Simulation summary

Cr3Ru3P2 in Pm | GGA-PBE | density of states within about 0.2 eV of the Fermi energy 0.871 states/eV per atom
NaCrNbS$_{4}$ in P2/m, no. 10 | GGA-PBEsol | density of states within about 0.2 eV of the Fermi energy 0.262 states/eV per atom | spin polarization near the Fermi level -59.80 % | highest spin moment of any atom 2.550 μ_B
KTiOSe in Pmm2, no. 25, +1.5% (100) biaxial strain, out-of-plane dimension fixed | GGA-PBE | density of states within about 0.2 eV of the Fermi energy 0.504 states/eV per atom | average electron speed at the Fermi level 1.876 10⁵ m/s | spin polarization near the Fermi level 97.39 % | highest spin moment of any atom 0.814 μ_B
WAs$_{2}$ in I4/mmm, no. 139 | PBE+D3(BJ) | density of states within about 0.2 eV of the Fermi energy 0.618 states/eV per atom | average electron speed at the Fermi level 5.689 10⁵ m/s
Al$_{2}$SeTe$_{2}$ in R$\bar{3}$m, no. 166 | r2SCAN+rVV10 | density of states within about 0.2 eV of the Fermi energy 0.218 states/eV per atom
Ba$_{2}$HfMnO$_{6}$ in P4/mmm, no. 123 | GGA-PBE (remark: not the ground state; doubtful) | density of states within about 0.2 eV of the Fermi energy 0.241 states/eV per atom | spin polarization near the Fermi level 72.12 %
ordered MnS$_{0.5}$Se$_{0.5}$ in P$\bar{6}$m2, no. 187 | GGA-PBE (remark: doubtful) | density of states within about 0.2 eV of the Fermi energy 0.199 states/eV per atom
Mn$_{3}$Sn in P6$_{3}$/mmc, no. 194, spin-polarized, FM | GGA-PBEsol (remark: doubtful) | density of states within about 0.2 eV of the Fermi energy 0.978 states/eV per atom | spin polarization near the Fermi level 18.11 %
Sn2SSe3 in P3m1, on the lattice of W2SSe3 | DFT-LDA | density of states within about 0.2 eV of the Fermi energy 0.581 states/eV per atom
ordered RuGe$_{0.5}$Si$_{0.5}$ in P4/mmm, no. 123, under 8 GPa pressure | r2SCAN meta-GGA | density of states within about 0.2 eV of the Fermi energy 0.142 states/eV per atom
PtCuGa in F-43m | GGA-PBE | density of states within about 0.2 eV of the Fermi energy 0.404 states/eV per atom | average electron speed at the Fermi level 9.374 10⁵ m/s
Hf3Ru3BiAs2 in P3, +3% biaxial strain in the (0001) plane | GGA-PBEsol | density of states within about 0.2 eV of the Fermi energy 0.637 states/eV per atom | strain energy per atom 22.66 meV atom⁻¹ | average in-plane stress (σ$_{xx}$ + σ$_{yy}$)/2 (tensile > 0) 6.442 GPa
Ba3Ca3AlBiO2 in P-4m2 | GGA-PBE (remark: doubtful) | density of states within about 0.2 eV of the Fermi energy 0.224 states/eV per atom
TaMo$_{2}$S$_{5}$Se, 2D form | WC | density of states within about 0.2 eV of the Fermi energy 0.335 states/eV per atom
KSnO3 in P4mm, +5.4% shear strain between [100] and [001] | DFT-LDA | density of states within about 0.2 eV of the Fermi energy 0.989 states/eV per atom
V3CN2 in R32, on the lattice of Nb3CN2 | LDA (VWN) | density of states within about 0.2 eV of the Fermi energy 0.836 states/eV per atom